Within ωB97X-D3(BJ), gaseous HfF4(C2H4) (name: (ethylene)tetrafluorohafnium) is found to have a max. bond angle F-Hf-F of 117 deg.